Calculated properties

compound, system, method, remark, result
"θ-TaN(0001), with a full layer of NH in the places of the next N", "reaction N-H* + Ta(NtBu)(NEtMe)3 → N-Ta(NtBu)(NEtMe)2* + HNEtMe (first ligand exchange), 0.89 nm² cell", r2SCAN+rVV10, not checked against measurements; includes a rearrangement after desorption; its electronic state is in doubt, desorption energy E_des (gaseous product) -0.06 eV
bare In0.5Ga0.5As(110), "etch step *Ga + *AsH2 + HCl(g) → *Ga-Cl + AsH3(g) (HCl turning AsH2 into AsH3, with its Cl going to Ga; once the site has reacted with 2 HCl), 1.46 nm² cell", rev-vdW-DF2//r2SCAN+rVV10, not checked against measurements; a better way to the gas may need less; includes a rearrangement after desorption; the alloy is an ordered stand-in, desorption energy E_des of the volatile product -0.45 eV
α-cristobalite SiO2(101) with a surface F concentration of 4.9 × 10¹⁴ atoms/cm², "etch step (*O)SiF3 + ClF3(g) → *OClF2 + SiF4(g) (ClF3 breaking the last Si-O back bond; once the site has reacted with 2 HF), A_cell = 1.63 nm²", HSE06-D3(BJ)//r2SCAN+rVV10 with a CCSD(T) cluster correction, not checked against measurements; a better way to the gas may need less; other bonds change too, desorption energy E_des of the volatile product 0.24 eV
clean GaSb(110), "etch step *SbH2 + *SbH → *Sb + SbH3(g) (SbH3 forming from SbH2 and a neighbouring SbH; once the site has reacted with 3 HCl), A_cell = 1.58 nm²", rev-vdW-DF2//r2SCAN+rVV10, not checked against measurements; a better way to the gas may need less; includes a rearrangement after desorption; other bonds change too, desorption energy E_des of the volatile product 0.45 eV